Computed values

CsFeBP3O11 (Pnma)
functional: r2SCAN+U
formation energy: -2.45 eV per atom

Ra<sub>2</sub>MgNpO<sub>6</sub> (Fm-3m)
functional: r2SCAN shifted to the HSE06 gap
absorption threshold for vertical transitions at α = 10 μm⁻¹: 4.60 eV
absorption coefficient at 589 nm from direct transitions: 0.00 per μm
η<sub>max</sub> of an ideal 0.5 μm thick solar cell (direct transitions only): 0.0 %

Ca<sub>2</sub>GaMoO<sub>6</sub> (P2<sub>1</sub>/c)
functional: r2SCAN+U
μ<sub>0M</sub>: 0.10 T

Ca(OH)Br (P6<sub>3</sub>mc)
functional: DFT (r2SCAN)
average Ca Bader charge: 1.61 e
average O Bader charge: -1.38 e
average H Bader charge: 0.57 e
average Br Bader charge: -0.79 e

CoSb2O3Br2 (P-1), 121Sb Mössbauer spectrum
functional: r2SCAN+rVV10
site-averaged isomer shift δ<sub>IS</sub> (rel. to InSb): -4.76 mm/s

Ni<sub>2</sub>B (I4/mcm)
functional: DFT (r2SCAN)
per-atom electron population of the occupied Ni(3d) states: 8.8
E<sub>F</sub>-referenced center of mass of the occupied Ni 3d partial DOS: -2.36 eV
per-atom electron population of the occupied B(2p) states: 2.7
E<sub>F</sub>-referenced center of mass of the occupied B 2p partial DOS: -5.46 eV

Ti<sub>3</sub>Ni<sub>2</sub>Rh (P2/m)
functional: DFT (r2SCAN)
absorptive part of the interband relative permittivity at 0.5 eV: 80
absorptive part of the interband relative permittivity at 0.75 eV: 53
absorptive part of the interband relative permittivity at 1 eV: 37
absorptive part of the interband relative permittivity at 1.25 eV: 31
absorptive part of the interband relative permittivity at 1.5 eV: 24
absorptive part of the interband relative permittivity at 2 eV: 17

Zn2InGa2 (P4/mbm)
functional: DFT (r2SCAN)
unscreened Drude plasma energy: 10.09 eV
minimum unscreened plasma energy over polarizations: 9.59 eV
lowest plasmon energy: 12.36 eV
−ε<sub>1</sub>/ε<sub>2</sub> at 633 nm: 3.9
fraction of incident sunlight absorbed by an opaque specimen: 6 %
visible light transmittance of a 10 nm film: 12 %